First-principles data

| Compound | Symmetry | Functional | Result |
|---|---|---|---|
| Ca2Pt4AgSi3 | P-4m2 | DFT (r2SCAN) | resistivity times mean free path along worst axis 21.9 ×10⁻¹⁶ Ω m² |
| Y8As3PSe4 | R-3m | DFT (r2SCAN) | resistivity times mean free path along worst axis 23.6 ×10⁻¹⁶ Ω m² |
| NiLa3 | Cmcm | DFT (r2SCAN) | resistivity times mean free path along worst axis 24.3 ×10⁻¹⁶ Ω m²; spin polarisation of current -3 % |
| Zn4Fe5 | I4/mmm | DFT (r2SCAN) | resistivity times mean free path along worst axis 11.6 ×10⁻¹⁶ Ω m²; spin polarisation of current 70 % |
| HfY2As3 | I4/mmm | DFT (r2SCAN) | resistivity times mean free path along worst axis 22.6 ×10⁻¹⁶ Ω m² |
| ZrRh4Zn3 | P4/mmm | DFT (r2SCAN) | resistivity times mean free path along worst axis 15.7 ×10⁻¹⁶ Ω m² |
| NbSrO3 | Pnma | DFT (r2SCAN) | resistivity times mean free path along worst axis 15.0 ×10⁻¹⁶ Ω m² |
| La2Zn4Al3Ge | P-4m2 | DFT (r2SCAN) | resistivity times mean free path along worst axis 38.0 ×10⁻¹⁶ Ω m² |